According to SevenNet-0 (machine-learned potential), a sheet of MgMn2Cl6 (space group C2/m) (1 layer) (remark: not the ground state; doubtful: it includes the strain energy of another functional's geometry) has a ΔE_f of -1.44 eV/atom. According to DFT-PBEsol, In3Ga4P2As5 (space group Cm, #8) has a ΔE_f of -0.26 eV/atom. According to MACE-MPA-0 (machine-learned potential), SrEuMg2Bi4 (space group Cmcm, #63) has a ΔE_f of -0.59 eV/atom. At the hybrid DFT (HSE06) level, TiGeN2O (space group Cc, #9) shows a ΔE_f of -1.25 eV/atom. In the lab, InAs (F-43m) shows a formation enthalpy of -58.6 kJ/mol, or -0.304 eV/atom (298 K). According to PET-MAD-S 1.6 (machine-learned potential), B1 InAs has a ΔE_f of -0.14 eV/atom. At the PET-MAD-S 1.6 (machine-learned potential) level, Cs2K2Zn4SbP3 (space group Cm, #8) shows a ΔE_f of -0.54 eV/atom. At the DFT-PBEsol level, Li2CdLa3Pd3 (space group Amm2, #38) shows a ΔE_f of -0.56 eV/atom. At the DFT-PBEsol level, LiAgMn2Zr2S8 (space group Imm2, #44) (remark: not the ground state) shows a ΔE_f of -1.02 eV/atom. At the hybrid DFT (HSE06) level, Ba2MnCrP4O14 (space group P1, #1) shows a ΔE_f of -2.68 eV/atom. At the DFT-PBEsol level, MoRh8 (space group I4/mmm, #139) shows a ΔE_f of -0.13 eV/atom. At the DFT-PBEsol level, Cs6Sn2Bi5Sb (space group P1, #1) (remark: doubtful: it relaxed to a cell whose proportions differ from the given one's by over 8%) shows a ΔE_f of -0.35 eV/atom. According to PET-OMat-S (machine-learned potential), Ba2Mg4SbAsBi2 (space group Cm) has a ΔE_f of -0.70 eV/atom. At the DFT (r2SCAN) level, Au5Ag4 (space group I4/mmm, #139) shows a ΔE_f of -0.06 eV/atom. At the DFT (LDA) level, Y3PdZn3Si2 (space group P-62m, #189) (remark: doubtful: it includes the strain energy of another functional's geometry) shows a ΔE_f of -0.74 eV/atom. According to DFT-PBEsol, RbBa2TaO5 (space group Immm, #71) has a ΔE_f of -2.78 eV/atom. At the DFT (r2SCAN) level, Rh4Cu5 (space group I4/mmm, #139) shows a ΔE_f of 0.06 eV/atom. At the r2SCAN+D3(BJ) level, ScCuSSe (space group C2/m, #12) shows a ΔE_f of -1.44 eV/atom. At the optB86b-vdW level, Rh2Sn (space group Pnma) (remark: doubtful: it includes the strain energy of another functional's geometry) shows a ΔE_f of -0.38 eV/atom. According to r2SCAN+SOC, ZrTiSi (space group I4/mmm, #139) has a ΔE_f of -0.81 eV/atom. At the DFT (LDA) level, Mn3Ni (space group P63/mmc) (remark: doubtful: it includes the strain energy of another functional's geometry) shows a ΔE_f of -0.11 eV/atom. At the DFT (LDA) level, MgAgCu (space group P4/nmm, #129) (remark: doubtful: it includes the strain energy of another functional's geometry) shows a ΔE_f of -0.09 eV/atom. According to DFT (r2SCAN), BaMgCu (space group P4/nmm, #129) has a ΔE_f of -0.01 eV/atom. According to MS-B86bl, BaAg2Sn2 (space group I4/mmm, #139) (remark: doubtful: it includes the strain energy of another functional's geometry) has a ΔE_f of -0.47 eV/atom. At the DFT-PBEsol level, Li4Y3LuPt4Ge4 (space group P-43m, #215) shows a ΔE_f of -0.86 eV/atom. According to PET-OMat-S (machine-learned potential), Ag6Ni2RhAu3 (space group Cmmm, #65) has a ΔE_f of 0.12 eV/atom. According to hybrid DFT (HSE06), ordered MoSi0.5Ge1.5 (space group Cm, #8) (remark: doubtful: it includes the strain energy of another functional's geometry) has a ΔE_f of -0.26 eV/atom. According to DFT (LDA), Mg4Zn2CoNiF16 (space group P-1, #2) (remark: doubtful: it includes the strain energy of another functional's geometry) has a ΔE_f of -2.92 eV/atom. At the DFT (LDA) level, Fr2ThI6 (space group P-3m1, #164) (remark: doubtful: it includes the strain energy of another functional's geometry) shows a ΔE_f of -1.68 eV/atom. At the DFT-PBEsol level, Sc3Ru3BP2 (space group P-62m) shows a ΔE_f of -1.12 eV/atom. At the DFT (LDA) level, Fe4Pt2Pd3 (space group C2/m, #12) (remark: doubtful: it includes the strain energy of another functional's geometry) shows a ΔE_f of -0.01 eV/atom. According to vdW-DF-cx, Rb2CrCl4 (space group I4/mmm, #139) has a ΔE_f of -1.83 eV/atom. At the hybrid DFT (HSE06) level, Al2Ga2Se3S2 (space group Cm, #8) (remark: doubtful: it includes the strain energy of another functional's geometry) shows a ΔE_f of -0.67 eV/atom.